{"formula": "Hf3TaSn2", "sg": "P-3m1", "xc": "DFT (PBEsol)", "bulk modulus [GPa]": 137}
{"formula": "Pt2CuAl", "sg": "Pmmm", "xc": "HSE06 hybrid DFT", "bulk modulus [GPa]": 207}